Ca3NbON3 in R3m by r2SCAN+rVV10 → energy of formation -1.83 eV per atom
ZrWRe2 in Fm-3m by DFT-r2SCAN → energy of formation -0.21 eV per atom